Calculated properties

Task: estimate the B3LYP-D4/C-PCM with 12 explicit outer waters result for aqueous-phase [Ge(HO$_2$)$_2$(OH)$_2$(H$_2$O)] (trigonal bipyramidal, singlet, ligand bound by 2 O, protonated at O ×2; ligand, in any protonation state: peroxide).
Answer: ⟨r(Ge–O_lig)⟩ 1.869 Å, ⟨r(Ge–O$_{OH}$)⟩ 1.782 Å, Ge–water bond distance (avg.) 2.044 Å, number of hydrogen bonds donated to outer-sphere water molecules 6 and number of solute–outer water hydrogen bonds with the solute as acceptor 6

Q: What does B3LYP-D4/C-PCM with 12 explicit outer waters give for aqueous [Ge(H3SiO4)(OH)3] (tetrahedral, singlet, ligand bound by 1 O, protonated at O ×3; ligand, in any protonation state: silicate)?
A: The ⟨r(Ge–O_lig)⟩ is 1.765 Å, the ⟨r(Ge–O$_{OH}$)⟩ is 1.771 Å, the number of hydrogen bonds donated to outer-sphere water molecules is 6 and the number of solute–outer water hydrogen bonds with the solute as acceptor is 5.